DFT results

ωB97X-D3(BJ) predicts that gaseous Sb(SiMe3)Cl2⁻ (doublet, anion of: dichloro(trimethylsilyl)antimony) has a Sb-Si distance of 2.546 Å, a shortest Sb-Cl distance (center to ligand) of 2.598 Å, a longest Sb-Cl distance (center to ligand) of 2.639 Å, a Cl-Sb-Cl angle of 171 degrees, a smallest Cl-Sb-Si angle of 81 degrees and a largest Cl-Sb-Si angle of 90 degrees.